## reaction Hf(N(CH3)2)N* → HfN* + N(CH3)2* on Hf/N-terminated HfN(100)
rev-vdW-DF2 results
remark: the program warned about an electronic state
Hf–N distance in the transition state, breaking bond: 3.29 Å
modulus of the imaginary harmonic frequency of the transition structure on a rigid slab: 71 cm^-1
net QTAIM charge on the adsorbate in the transition state: -1.04 e
ΔZPE‡ (forward): -0.04 eV